crystal & symmetry & case & observed & theory & remark & result \\
\hline
ZrTiPt$_2$Si$_2$ & P$\bar{4}$m2 & - & - & revTPSS & - & calculated widest gap near the Fermi level 1.065 eV; calculated gap between filled and empty levels 1.065 eV \\
TiSnPtS$_6$ & Cm & V$_\text{S}^{×}$ center (next to 2 Pt and 1 Ti), 27-atom cell & - & HLE17 & - & calculated widest gap near the Fermi level 0.406 eV; calculated gap between filled and empty levels 0.406 eV \\
Al$_4$P$_3$As & P3m1 & Si$_\text{As}$ center, 1 in 4 & - & DFT (r2SCAN) & doubtful: the moment doesn't fit the electron count, so bands are partly filled on this k-mesh & calculated widest gap near the Fermi level 1.364 eV; calculated gap between filled and empty levels 0.000 eV \\
Ta2SnO6 & C2/c & V substituting for Ta, 25% V & - & hybrid DFT (HSE06) & - & calculated widest gap near the Fermi level 2.082 eV; calculated gap between filled and empty levels 2.082 eV \\
SrAg$_2$SeTe & P3m1 & Se$_\text{Ag}^{×}$ center (next to 3 Ag, 3 Se and 1 Te), 30-atom cell & - & TPSSh & - & calculated widest gap near the Fermi level 1.055 eV; calculated gap between filled and empty levels 0.000 eV \\
SrTa$_4$O$_{11}$ & P6$_3$22 & Pd$_\text{Ta}$ center (site 1 of 2), 1 in 8 & - & DFT (r2SCAN) & - & calculated widest gap near the Fermi level 1.831 eV; calculated gap between filled and empty levels 0.000 eV \\
InGa$_2$Al$_5$N$_8$ & P3m1 & V$_\text{N}^{×}$ center (site 7 of 8), 64-atom cell & - & SCAN0 & - & calculated widest gap near the Fermi level 1.532 eV; net spin moment of the cell 1 μB; largest spin moment on one atom 0.070 μB \\
Ag$_2$CdSiSeTe$_3$ & Cm & Te$_\text{Se}^{×}$ center, 32-atom cell & - & DD-PBE0+SOC & - & calculated widest gap near the Fermi level 0.749 eV; calculated gap between filled and empty levels 0.749 eV \\
Na$_2$YTlBr$_6$ & R3 & Pb$_\text{Tl}$ center, 1 in 4 & - & optB88-vdW & - & calculated widest gap near the Fermi level 2.751 eV; calculated gap between filled and empty levels 0.801 eV \\
Zn$_2$SnSiN$_4$ & I$\bar{4}$ & - & - & hybrid DFT (HSE06) & - & calculated widest gap near the Fermi level 2.796 eV; calculated gap between filled and empty levels 2.796 eV \\
Zn$_7$S$_4$Se$_3$ & Cm & Al$_\text{Zn}$ center (site 4 of 7), 1 in 14 & - & hybrid DFT (HSE06) & - & calculated widest gap near the Fermi level 2.670 eV; calculated gap between filled and empty levels 0.000 eV \\
2H-WS$_2$ & - & Ge$_\text{S}$ center, 1 in 16 & WS2 (P63/mmc): band gap = 1.3 eV (single crystal, p-type) & DD-r2SCANH & - & calculated widest gap near the Fermi level 0.708 eV \\
In2S3 & I41/amd & - & band gap = 2.1 eV (β, indirect) & vdW-DF3-opt2 & - & calculated widest gap near the Fermi level 0.811 eV; calculated gap between filled and empty levels 0.811 eV \\
Sr$_3$GeO$_5$ & I4/mcm & Ga$_\text{Ge}$ center, 1 in 4 & - & hybrid DFT (HSE06) & - & calculated widest gap near the Fermi level 4.149 eV; calculated gap between filled and empty levels 0.000 eV; net spin moment of the cell 1 μB; largest spin moment on one atom 0.249 μB \\
MnZnCr$_4$S$_8$ & F$\bar{4}$3m & Zn$_\text{Cr}^{×}$ center, 28-atom cell & - & PBEsol+U & doubtful: the moment doesn't fit the electron count, so bands are partly filled on this k-mesh & calculated widest gap near the Fermi level 0.836 eV; calculated gap between filled and empty levels 0.000 eV \\
LuSb2O4Cl & P4/mmm & S substituting for O, 1 in 16 & - & DFT (r2SCAN) & doubtful: the cells may differ in a second way, such as a distortion that only some of them made, so their differences needn't come from the stated change & calculated widest gap near the Fermi level 2.748 eV; calculated gap between filled and empty levels 2.748 eV \\
In$_4$Al$_2$P$_3$As$_3$ & P3m1 & Fe$_\text{Al}$ center (site 1 of 2), 1 in 8 & - & DFT (r2SCAN) & - & calculated widest gap near the Fermi level 0.375 eV; calculated gap between filled and empty levels 0.375 eV \\
KMnCl$_3$ & P$\bar{1}$ & - & KMnCl3 (β, Pnma): ordered moment = 3.78 μB (for Mn, spiral magnetic structure) & DD-RSH-CAM & - & calculated widest gap near the Fermi level 8.293 eV; calculated gap between filled and empty levels 8.293 eV; largest spin moment on one atom 4.590 μB \\
La$_2$TaN$_3$O & Immm & V$_\text{Ta}^{×}$ center, 35-atom cell & - & DD-r2SCANH & - & calculated widest gap near the Fermi level 0.594 eV; calculated gap between filled and empty levels 0.240 eV; net spin moment of the cell 1 μB; largest spin moment on one atom 0.755 μB \\
MgCd$_4$HgTe$_6$ & Cm & Mg$_\text{i}^{×}$ center, 36-atom cell & - & DD-r2SCANH & - & calculated widest gap near the Fermi level 1.212 eV; calculated gap between filled and empty levels 1.212 eV \\
MgCd$_4$Zn$_3$S$_8$ & P3m1 & In$_\text{Zn}$ center (site 3 of 3), 16.7% In & - & DFT (PBEsol) & - & calculated widest gap near the Fermi level 0.326 eV; calculated gap between filled and empty levels 0.000 eV \\
HgIn$_2$Se$_2$Te$_2$ & C2 & Al$_\text{In}$ center (site 1 of 2), 1 in 10 & - & hybrid DFT (HSE06) & - & calculated widest gap near the Fermi level 1.347 eV; calculated gap between filled and empty levels 1.347 eV \\
K$_4$InBr$_5$ & I4/m & S$_\text{Br}$ center (next to 2 In and 4 K), 1 in 20 & - & hybrid DFT (HSE06) & - & calculated widest gap near the Fermi level 2.279 eV; calculated gap between filled and empty levels 0.783 eV; net spin moment of the cell 1 μB; largest spin moment on one atom 0.242 μB \\
CaGeTe$_2$ & Pm & B$_\text{Ge}$ center, 1 in 8 & - & hybrid DFT (HSE06) & - & calculated widest gap near the Fermi level 0.600 eV; calculated gap between filled and empty levels 0.464 eV; net spin moment of the cell 1 μB; largest spin moment on one atom 0.396 μB \\